DFT results

Compound; Space group; Theory; Computed bandgap [eV]; experiment
TiVSiO6; P42nm; r2SCAN+U; 1.62; -
TaLiSe2; R-3m; HSE06; 1.08; -
NbYN2; R-3m; HSE06; 0.00; -
CaSi2B2O8; P-1; HSE06; 8.03; -
TiFeSr2O6; Fm-3m; r2SCAN; 0.00; -
Ti5N4; I4/m; r2SCAN; 0.00; -
VS; P63/mmc; HSE06; 2.63; -
Cs3TlSiTe4; P-43n; HSE06; 2.16; -
As2S3; C2; HSE06; 1.97; As2S3 (amorphous, glass): band gap 2.5 eV
ZrI2; P63/mmc; r2SCAN+rVV10; 0.67; ZrI2 (α (β-MoTe2 type), P21/m): band gap 0.1 eV (approximate, electrical)
ScInS2; R-3m; HSE06; 0.79; -
GaCu14Ge; Amm2; r2SCAN; 0.00; -